We ran PBEsol+SOC on PuPb (space group Cmmm) and found that its net moment is 2.73 μB/atom.

We ran r2SCAN on Zr₈SiC₃ (space group R-3m) (at 4 GPa) and found that its volume is 18.3 Å³/atom.

We ran PBEsol on C15 ZrCr₂ (+1.5% biaxial strain in the (111) plane) and found that its density of states within about 0.2 eV of the Fermi level is 0.675 states/eV per atom, its energy relative to the unstrained cell is 4.617 meV/atom and its mean in-plane stress, positive in tension is 3.484 GPa.

We ran r2SCAN on Mg₄HgPbSe₄Te₂ (space group Cm) (+1.5% biaxial strain in the (010) plane) and found that its volume is 31.0 Å³/atom.

When GePtO4 (space group I41md) is calculated with MACE-MPA-0 (machine-learned potential), the volume is 10.6 Å³/atom.

We ran r²SCAN+SOC on Pb₂ZrO₂Se₂ (space group I4/mmm) (+3% uniaxial strain along [110], other dimensions held) and found that its hole mass (harmonic mean over directions) is 0.265 m_e, its energy relative to the unstrained cell is 12.41 meV/atom and its uniaxial stress, positive in tension is 6.219 GPa.

When RuNiSi (space group P4/nmm) is calculated with TPSS, the density of states within about 0.2 eV of the Fermi level is 0.991 states/eV per atom, the spin polarisation near the Fermi level is -23.61 % and the largest spin moment on one atom is 0.792 μB.

When Ti3MoPd2 (space group P-3m1) is calculated with r2SCAN, the volume is 15.5 Å³/atom.

When In₂AlP₂As (space group Cm) is calculated with r2SCAN, the hole mass (harmonic mean over directions) is 0.222 m_e.

We ran Stillinger-Weber (force field) on Cd₅SSeTe₃ (space group R3m) (+4.5% biaxial strain in the (0001) plane, other dimensions held) and found that its energy relative to the unstrained cell is 41.44 meV/atom and its mean in-plane stress, positive in tension is 4.446 GPa.

We ran PET-OMat-S (machine-learned potential) on MgZn₃Hg₂Te₆ (space group C2) (remark: without LO-TO splitting) and found that its top optical phonon is 257 cm-1.

We ran WC on Sc₂Co₃Al (space group P6₃/mmc) (remark: doubtful: it includes the strain energy of another functional's geometry) and found that its energy of formation is -0.47 eV/atom.